Computed values

| crystal | theory | bulk modulus B [GPa] | experiment |
|---|---|---|---|
| rock-salt NbC | SevenNet-0 (machine-learned potential) | 295 | bulk modulus = 300 GPa (ultrasonic) |